DFT results

| Crystal | Symmetry | System | Method | E_vac − E_F [eV] |
|---|---|---|---|---|
| ScTiN2 | I41/amd | (001) surface | DFT (r2SCAN) | 2.47 |
| orthorhombic ZrIrSi (013) | #62 | - | DFT (PBEsol) | 4.21 |
| Zr8Ru2N5 | P4/nmm | (001) surface | DFT (r2SCAN) | 1.89 |
| cubic Pt7Te (100) | #225 | - | r2SCAN+rVV10 | 5.12 |
| hexagonal LaSiC6 (0001) | #191 | - | r2SCAN+D4 | 3.37 |
| orthorhombic V5B6 (111) | #65 | - | DFT (r2SCAN) | 4.64 |
| Sc6C4O | C2/m | (20-1) surface | DFT (r2SCAN) | 2.54 |
| orthorhombic NbNiB (170) | #63 | without spin polarization | DFT (r2SCAN) | 4.50 |